DFT (r2SCAN) gives Be4Zn3CdSe8 (P1) a Cd–neighbour distance averaged over the 4 closest atoms of 2.611 angstrom.